DFT results

LaNiBN in P4/nmm, (001) surface, ending in N over La
functional: r²SCAN
change in distance of the outermost N atoms from the slab midplane on relaxation: 0.04 angstrom

Ge₄Se₃S in P1̄, triclinic, (11̄2) face, top layer SeS, then 2 Se and 4 Ge
functional: r2SCAN+rVV10
change in distance of the outermost S atoms from the slab midplane on relaxation: -0.10 angstrom
change in distance of the outermost Se atoms from the slab midplane on relaxation: 0.06 angstrom

SrFe₃(PO₄)₃ in Imma, orthorhombic, (110) face, top layer half a layer of Fe, then O
functional: r2SCAN+U
change in distance of the outermost Fe atoms from the slab midplane on relaxation: -0.60 angstrom

ZnCrN₂ in Pna2₁, orthorhombic, (010) face, top layer ZnCrN₂, then ZnCrN₂ and N
functional: r²SCAN
change in distance of the outermost N atoms from the slab midplane on relaxation: -0.07 angstrom
change in distance of the outermost Zn atoms from the slab midplane on relaxation: -0.21 angstrom
change in distance of the outermost Cr atoms from the slab midplane on relaxation: -0.06 angstrom